Calculated properties

compound & case & functional & remark & result \\
\hline
pair of neutral Tc and Bi atoms in vacuum & energies in the center-of-mass system, collision at zero impact parameter, lowest state found & scalar-relativistic CCSD(T) & not checked against measurements; lacks spin-orbit coupling, which matters here & distance of closest approach (at 1 eV) 2.078 Å; distance of closest approach (at 3 eV) 1.978 Å; distance of closest approach (at 100 eV) 1.273 Å \\
pair of neutral Ca and Xe atoms in vacuum & energies in the center-of-mass system, collision at zero impact parameter, lowest state found & scalar-relativistic PBE0 & not checked against measurements & distance of closest approach (at 1 eV) 2.714 Å; distance of closest approach (at 3 eV) 2.310 Å; distance of closest approach (at 10 eV) 1.916 Å; distance of closest approach (at 30 eV) 1.565 Å; distance of closest approach (at 100 eV) 1.189 Å; distance of closest approach (at 300 eV) 0.881 Å \\
free pair of neutral tin atoms & energies in the center-of-mass system, collision at zero impact parameter, lowest state found & scalar-relativistic PBE0 & not checked against measurements & distance of closest approach (at 1000 eV) 0.728 Å; distance of closest approach (at 3000 eV) 0.526 Å \\
pair of neutral C and Rh atoms in vacuum & energies in the center-of-mass system, collision at zero impact parameter, lowest state found & scalar-relativistic CCSD(T) & not checked against measurements & distance of closest approach (at 1 eV) 1.226 Å; distance of closest approach (at 3 eV) 1.191 Å; distance of closest approach (at 10 eV) 1.106 Å; distance of closest approach (at 30 eV) 0.974 Å; distance of closest approach (at 100 eV) 0.792 Å; distance of closest approach (at 300 eV) 0.610 Å \\